MACE-MPA-0 (machine-learned potential) predicts that Hg1 Te7 Zn6 [R3m] has a heat of formation of -0.44 eV per atom.
DFT (PBEsol) gives Cr2 Nb5 [R-3m] a density of states within about 0.2 eV of the Fermi energy of 1.062 states/eV per atom.
DFT (r2SCAN) gives Bi1 Mn2 Pd12 Sb1 [I4/mmm] (spins alternating (101) planes) a ρ_calc of 11.24 g/cc and an avg. NN distance rNN of 2.782 angstrom.
r2SCAN+D3(BJ) predicts that C6H16Al2Cl4N2 [P-1] (at 0.5 GPa) (remark: without LO-TO splitting) has a highest optical phonon frequency at Γ of 3143 cm-1.
vdW-DF-cx predicts that F6 Fe1 K1 [R-3] (remark: doubtful: it includes the strain energy of another functional's geometry) has a heat of formation of -2.35 eV per atom.
PET-MAD-S 1.6 (machine-learned potential) predicts that As5 Ga1 In7 Sb3 [R3m] has a compression modulus of 51 GPa.
r2SCAN+rVV10 gives Ti2SnS3Se3 [P3m1] (-1.5% uniaxial strain along [1-100], other dimensions held) a density of states within about 0.2 eV of the Fermi energy of 0.138 states/eV per atom, an E(ε) − E(0) of 2.328 meV atom⁻¹ and a σ_uniaxial (tensile > 0) of -2.110 GPa.
hybrid DFT (HSE06) gives Ba2 O1 Sn2 Y2 [I4/mmm] a calculated band-gap energy of 0.00 eV.